SrCaTi2SnO8 [Cm]
functional: DFT-PBEsol
remark: doubtful: the cell and its end members may not have kept one structure
alloy formation enthalpy from the C2/m parent compounds Ca2Ti2SnO8 and Sr2Ti2SnO8: 5.415 meV atom⁻¹